r2SCAN meta-GGA run on hexagonal SrRh3Zn2 [P6/mmm] finished: E_f = -0.4 eV atom⁻¹
r²SCAN+U run on VO2 [Pca21] finished: D_calc = 4.69 g/cm3, energy above the lowest-energy combination of other phases = -24 meV atom⁻¹; vs expt.: VO2 (monoclinic, P21/c): density 4.65 g/cm³ (X-ray density)
r²SCAN+U fit to orders, Monte Carlo run on tetragonal K2CoMnF6 [P4/mmm] finished: Néel point from a spin-model fit to magnetic orders = 117 K
r2SCAN meta-GGA run on orthorhombic LiInTiO4 [Imma] finished: E_f = -2.5 eV atom⁻¹
r2SCAN meta-GGA run on cubic Th3PbN [Pm-3m] finished: D_calc = 12.08 g/cm3, energy above the lowest-energy combination of other phases = 104 meV atom⁻¹, cohesive energy (E_coh) = 5.90 eV atom⁻¹, Fermi-level density of states = 1.01 per eV per atom
the learned potential PET-OMATPES, at its own relaxed structure and not DFT's run on trigonal Ba7Fe3Ge4Te6 [P-3m1] finished: equilibrium volume predicted by a machine-learned interatomic potential = 34.83 Å^3/atom, E_f (MLIP energies, MLIP-relaxed geometries) = -1.303 eV atom⁻¹, MLIP energy above competing phases (MLIP-relaxed structures) = 123 meV atom⁻¹
r2SCAN meta-GGA run on monoclinic CdThF6 [P2_1/m] finished: cell volume per atom = 13 Å^3/atom
r2SCAN meta-GGA run on tetragonal Cs2Cu3Se3 [P4/nmm] finished: D_calc = 5.64 g/cm3, energy above the lowest-energy combination of other phases = 51 meV atom⁻¹, cohesive energy (E_coh) = 3.24 eV atom⁻¹, Fermi-level density of states = 0.52 per eV per atom
HSE06 hybrid DFT run on monoclinic NbSiBr6Cl2 [C2/m] finished: computed direct band gap = 2.02 eV
PET-OMat corrected by r²SCAN, by heating in classical dynamics run on orthorhombic CsUTaO6 [Imma], temperature: 1200 finished: first structural phase transition temperature (change in average-structure symmetry, MD with a DFT-corrected MLIP) = 188 K
r2SCAN meta-GGA run on rhombohedral Li4Mg3O5 [R-3m] finished: r2SCAN electronic dielectric constant = 2.91
r²SCAN+rVV10 run on rhombohedral NaCd2InS4 [R-3m] finished: D_calc = 4.48 g/cm3, cohesive energy (E_coh) = 3.27 eV atom⁻¹
DFT (PBE) run on YGaF6 [P-31c] finished: E_f = -3.4 eV atom⁻¹
r2SCAN meta-GGA run on tetragonal Zr3Rh [I-42m] finished: E_f = -0.4 eV atom⁻¹
r2SCAN meta-GGA run on tetragonal Hf5Ni12 [I-4m2] finished: cell volume per atom = 14 Å^3/atom
r²SCAN+rVV10 run on rhombohedral Bi2Sn2Ge5Te10 [R3m] finished: energy above the lowest-energy combination of other phases = 36 meV atom⁻¹
r²SCAN+rVV10 run on Ag3PS4 [Pmn21] finished: net magnetization = 0.0 μB/atom
PBEsol+DMFT at 1200 K with a fixed double counting, paramagnetic run on hexagonal PrMnCo4 [P-6m2], double counting: fixed, kelvin: 1200 (remark: 4f levels left out; 4f moments left out) finished: PM-state E_gap (DMFT) = 0.0 eV, largest dynamically screened local magnetic moment along a single axis in the paramagnetic phase (DMFT) = 3.1 μB, largest DMFT instantaneous on-site magnetic moment (z component) = 3.35 μB
r2SCAN meta-GGA run on rhombohedral CaY2HfO6 [R3] finished: E_f = -3.7 eV atom⁻¹
r²SCANh run on orthorhombic Rb2AgTaS4 [Fddd] finished: computed band gap = 3.5 eV
r2SCAN meta-GGA run on orthorhombic YAcPtS3 [Cmcm] finished: D_calc = 7.64 g/cm3, energy above the lowest-energy combination of other phases = 137 meV atom⁻¹, cohesive energy (E_coh) = 5.64 eV atom⁻¹
HSE06 hybrid DFT run on triclinic Hg5SCl4 [P-1] finished: computed direct band gap = 3.04 eV
r²SCAN+rVV10 run on orthorhombic KTiVO5 [Pmn2_1] finished: bulk modulus B_0 = 41 GPa
r²SCAN+U run on cubic CsCe3Br10 [Fm-3m] (remark: the magnetic order is undecided) finished: maximum atomic magnetic moment μ_max = 1.00 μB, μ_0M = 0.03 T, energy by which FM order is favored over the best competing order = 0.0 meV per magnetic atom
r2SCAN meta-GGA run on triclinic CaGe2O5 [P-1] finished: D_calc = 4.85 g/cm3, energy above the lowest-energy combination of other phases = -11 meV atom⁻¹, cohesive energy (E_coh) = 5.29 eV atom⁻¹; vs expt.: CaGe2O5 (phase not stated): density 4.86 g/cm³
r²SCAN+U run on triclinic LaFe4Al3O12 [P1] finished: E_f = -2.5 eV atom⁻¹
r2SCAN meta-GGA run on PtAu5In4 [P3m1], no spin finished: D_calc = 13.11 g/cm3, cohesive energy (E_coh) = 3.51 eV atom⁻¹, Fermi-level density of states = 0.29 per eV per atom
r²SCAN+rVV10 run on monoclinic Li2Pt2S5 [C2/m] finished: D_calc = 5.87 g/cm3, energy above the lowest-energy combination of other phases = 87 meV atom⁻¹, cohesive energy (E_coh) = 4.14 eV atom⁻¹
r²SCAN+U run on monoclinic NaCa2Fe2O5 [C2] finished: E_f = -2.3 eV atom⁻¹
r2SCAN meta-GGA run on tetragonal Mg2TiO4 [I4/mmm] finished: net magnetization = 0.0 μB/atom
r²SCAN+rVV10 run on rhombohedral K3Pt3Sb2 [R-3m] finished: cell volume per atom = 26 Å^3/atom
r2SCAN meta-GGA run on Ba2AuN [P63/mmc] finished: net magnetization = 0.0 μB/atom